Calculated properties

Q: What does LDA give for a film with its surfaces parallel to the (001) planes of Co (cobalt) (about 10 Å thick)?
A: The E_vac − E_F is 4.5 eV.

Q: What does GGA-PBEsol give for PtPd2Ni in R3m (remark: doubtful)?
A: The magnetization M is 0.3 Bohr magnetons per atom.

Task: estimate the GGA-PBEsol result for Pd2Pt2Si3Ge in Pm.
Answer: crystallographic density D_x 10.48 g/cm³, ⟨d_NN⟩ 2.440 Å, lattice constant a 5.589 Å, cell length b 3.570 Å, lattice parameter c 6.031 Å and conventional unit-cell parameter β 90.09 deg

Task: estimate the PET-OMAD-S (machine-learned potential) result for Sc3In2GaN6 in P3m1.
Answer: formation energy -1.0 eV atom⁻¹